DFT results

1. CuAl₄ (I4/mmm), substitutional Ni on the Cu site, 1 in 5: PBE substitutional energy -0.95 eV
2. CaNiPI (R3m), ultrathin sheet, 3 layers: PBE+D3(BJ) calculated energy gap 0.00 eV
3. rutile GeO2 (P42/mnm), (001) surface, 5.8 Å film: r2SCAN E_vac − E_CBM 5.52 eV
4. Mn₂RuGe (100) (Ama2), 4.1 Å film: RPBE vacuum work function 4.40 eV
5. TiCrI₆ (R3), ultrathin sheet, 3 layers: PBE+D3(BJ) vacuum work function 4.75 eV
6. Ge₅SiAsP₅, ultrathin sheet: LDA (remark: doubtful) ionization potential 5.85 eV
7. nickel monosilicide (010) (Pmmn), 9.9 Å film: PW91 N(E) within ~0.2 eV of EF 0.379 states/eV per atom
8. Pb3SSeTe (I4mm), (110) surface, 9.3 Å film: PBE E_vac − E_CBM 3.66 eV
9. monoclinic indium orthotantalate (010), 5.8 Å film: PW91 γ_surf 0.74 J/m2
10. CuTi₂S₄ (I4₁/amd), substitutional Fe on the Cu site, 1 in 4: LDA N(E) within ~0.4 eV of EF 0.605 states/eV per atom, electron spin polarization in an energy window around EF -25.24 %, total magnetization of the cell 2.356 μB, maximum local spin moment 2.808 μB
11. LiSiNO (Pca21), neutral N vacancy, 32-atom cell: PW91 total magnetization of the cell 0.999 μB, maximum local spin moment 0.160 μB
12. Hf₃TiO₈ (Fmm2), neutral missing O atom (4-fold site), 24-atom cell, from the pure elements: PBE defect formation enthalpy ΔHf 5.66 eV
13. Hf₄ZrN₅ (010) (Immm), 4.5 Å film: optB88-vdW vacuum work function 3.08 eV
14. YScAlN₃ (P3m1): SevenNet-0 (machine-learned potential) Voigt–Reuss–Hill shear modulus 86.92 GPa, modulus of elasticity (Hill average) 228.8 GPa, C11 303.6 GPa, C12 159.3 GPa, C13 141.9 GPa, C33 378.0 GPa
15. Cd₄SeS₃ (P4̄3m): PBE ΘD (elastic) 206.7 K
16. SrCdAlSi2 (P3m1): PET-OMat-S (machine-learned potential) C44 16.44 GPa